Calculated properties

LAK on r2SCAN geometries gives an O atom (bonded to 2 Ga and 1 Zn; 3.12 Å from the defect) at an O vacancy (charge +2; the missing O was bonded to 2 Ga and 1 Zn; nearest metals Ga at 2.7 Å, Ga at 3.2 Å, Ga at 3.3 Å, Zn at 3.4 Å and Ga at 3.5 Å) in amorphous gallium-zinc oxide (1:1 Ga:Zn) (remark: such values missed their lab check; a learned potential made the glass; includes a lasting rearrangement of the glass) a quadrupole coupling C_Q of ¹⁷O of 4.09 MHz.

HSE06-D3(BJ)//r2SCAN+rVV10 gives the reaction O-InMe(dmp)* + H2O → O-In(OH)(dmp)* + CH4 (co-reactant's ligand exchange; following O-H* + InMe2(dmp) → O-InMe(dmp)* + CH4; the grafted In is bonded to two OH of the surface; dmp = 3-dimethylaminopropyl) on hydroxylated rutile SnO₂(110) with 4.7 terminal OH and 4.7 bridging OH per nm² (cell cross-section 1.29 nm² parallel to the surface) (remark: r2SCAN+rVV10 missed its lab check on barriers; a higher saddle may lie on the way; a lower path may exist; sensitive to the slab's thickness) an activation barrier (from the adsorbed state) of 1.68 eV, a transition-state energy (relative to the separated reactants) of 0.98 eV and a reverse barrier (from the adsorbed products) of 2.05 eV.